Calculations on O-site H in Ca3SiO in Imma (1/6 substitution) with r²SCAN+D3(BJ)-ATM yield a ΔE_sub of 6.58 eV.
With WC, we obtain for Sb substituting for As in chalcopyrite ZnSiAs2 in I-42d (1 in 16) (remark: doubtful: it includes the strain energy of another functional's geometry) a ΔE_sub of 0.71 eV.
With DFT (PBEsol), we obtain for Ag-site Au in Ag3Sn in Pm-3m (1/24 substitution) a ΔE_sub of -0.16 eV.
With r²SCAN+SOC, we obtain for the (11-20) face of Hf3RhS6 in R-3 (slab thickness = 6.1 Å) an electronic density of states near the Fermi level (within about 0.2 eV) of 0.340 states/eV per atom.
Calculations on the (001) face of Cs2PaF7 in C2/c (slab thickness = 3.5 Å) with HISS (remark: doubtful: it includes the strain energy of another functional's geometry) yield a surface energy per unit area of 0.12 J m⁻².
With hybrid DFT (HSE06), we obtain for a neutral Si monovacancy (site 2 of 3) in Ba2Au2Al6Si3 in I4mm (pure-element reservoirs, 26-atom supercell) (remark: doubtful: it includes the strain energy of another functional's geometry) an E_f of 0.82 eV.
With DFT (LDA), we obtain for a neutral O monovacancy (next to 1 Cd and 3 Mg) in CdMg4ZnO6 in Cm (pure-element reservoirs, 36-atom supercell) (remark: doubtful: it includes the strain energy of another functional's geometry) an E_f of 5.05 eV.
With optB88-vdW, we obtain for Hf3NbC2Si2 in P3m1 an electronic density of states near the Fermi level (within about 0.2 eV) of 0.465 states/eV per atom.
With hybrid DFT (HSE06), we obtain for RbCuTe3 in C2/c a calculated energy band gap of 0.00 eV.
With DFT (r2SCAN), we obtain for CaCu2Bi2O4Se2 in I4/mmm an electronic density of states near the Fermi level (within about 0.4 eV) of 0.500 states/eV per atom.
Calculations on Cd2ZnO3 in Imm2 with MACE-MPA-0 (machine-learned potential) yield an enthalpy of formation of -1.27 eV/atom.
Calculations on the (100) surface of Pt4CuGa in C2/m (22.0 Å film) with DFT (r2SCAN) yield an electronic density of states near the Fermi level (within about 0.2 eV) of 0.560 states/eV per atom.
With BEEF-vdW, we obtain for Ti5Se4 in I4/m an electronic density of states near the Fermi level (within about 0.2 eV) of 0.775 states/eV per atom.
Calculations on the (10-10) face of Hf2Mn3Ge in P63/mmc (slab thickness = 8.5 Å) with HISS yield a net spin moment of 1.62 Bohr magnetons per atom.
With DFT (r2SCAN), we obtain for Ni-site Al (next to 1 Mn and 7 Zn) in MnNi3Zn2 in P-3m1 (1/18 substitution) (remark: doubtful) a net μ_spin per cell of 30.17 μ_B.
Calculations on a neutral Sr interstitial in SrRuAlO6 in P312 (27-atom cell) with DFT (PBEsol) yield a calculated HOMO-LUMO energy gap ΔEHL of 0.000 eV.
With DFT (LDA), we obtain for a (110) film of TiTaMnIr (around 9 angstroms thick, outermost iridium swapped out for palladium) a work function of 4.70 eV.
With DFT (PBEsol), we obtain for HfTiN in C2/m a minimum optical phonon frequency ω_min at the Γ point (imaginary modes negative) of 124.5 1/cm.
With HSEsol+SOC, we obtain for neutral interstitial N in YRuAl11 in P-1 (cell size N_atoms = 26) an electronic density of states near the Fermi level (within about 0.4 eV) of 0.314 states/eV per atom.
With DFT (PBEsol), we obtain for Mg-site Be in Li2MgCdBi2 in P-4m2 (1/4 substitution) a calculated HOMO-LUMO energy gap ΔEHL of 0.000 eV.
With r²SCAN+rVV10, we obtain for the (110) face of Mg2Rh in I4/mmm (slab thickness = 11.2 Å) (remark: doubtful: it includes the strain energy of another functional's geometry) a surface energy per unit area of 1.63 J m⁻².
With PET-OMAD-S (machine-learned potential), we obtain for Ta-site Sc (site 1 of 2) in Ta2TiSiC4 in P3m1 (1/8 substitution) a ΔE_sub of -0.34 eV.
Calculations on the (100) face of TaFeSi in Pnma (slab thickness = 9.2 Å) with DFT (r2SCAN) yield a surface energy per unit area of 3.12 J m⁻².
With SOGGA, we obtain for the (010) face of Ba2CaAg2S4 in C2/m (slab thickness = 6.1 Å) (remark: doubtful: it includes the strain energy of another functional's geometry) a surface energy per unit area of 0.96 J m⁻².
With sX-LDA, we obtain for Hf2Pt2S3Se5 in Cm a calculated energy band gap of 0.73 eV.
With rev-vdW-DF2, we obtain for Hf substituting for Mo in A15 Mo3Sn in Pm-3n (1 in 24) (remark: doubtful: it includes the strain energy of another functional's geometry) a ΔE_sub of -0.98 eV.
With PET-OMat-S (machine-learned potential), we obtain for a neutral Sc monovacancy in Sc2Se in P-3m1 (Se-rich limit, 27-atom supercell) an E_f of 0.18 eV.
With revPBE0, we obtain for ε-FeSi in P213 a calculated largest energy gap near the Fermi level of 2.270 eV and a calculated HOMO-LUMO energy gap ΔEHL of 2.270 eV. Experiment gives FeSi (P213) a band gap of 0.06 eV (ε, B20).
Calculations on BaBi2O6 in Fddd with r²SCAN+rVV10 yield an orientationally averaged effective hole mass (harmonic average) of 1.940 m_0.
Calculations on Na3GaH6 in Fm-3m with PBEsol+D3(BJ) yield an atomic volume of 11.1 Å³/atom.
With r²SCAN+rVV10, we obtain for Rb4PbBr6 in R-3c a calculated largest energy gap near the Fermi level of 4.270 eV and a calculated HOMO-LUMO energy gap ΔEHL of 4.270 eV.
Calculations on the (110) face of Sc5RhAu4 in P4/mmm (slab thickness = 9.4 Å) with HSE12s yield a work function of 3.74 eV.